DFT results

compound & space group & method & result \\
\hline
ZnTe & P6_422 & r2SCAN with spin-orbit coupling & spin splitting at the conduction edge in r2SCAN 0.000 meV; share of the valence edge's spins on one axis in r2SCAN 45 %; spin splitting at the valence edge in r2SCAN 121 meV; linear coefficient of the conduction edge's spin splitting in r2SCAN 0.05 eV Å; linear coefficient of the valence edge's spin splitting in r2SCAN 0.45 eV Å \\
AuSiP & R3m & HSE06, of the electrons alone, at long wavelengths & birefringence 0.103; refractive index 3.330 \\